Simulation summary

Formula; Space group; Method; Result
orthorhombic CdZn2O3; No. 44; PET-MAD-S 1.6+D3(BJ) (machine-learned potential); "orientation-averaged phonon thermal conductivity at 300 K 16.54 W m⁻¹ K⁻¹; average lattice thermal conductivity of the isotopically pure crystal at 300 K 17.43 W m⁻¹ K⁻¹"
trigonal TiPtS3Se; No. 156; rVV10; ΔEf -0.60 eV atom⁻¹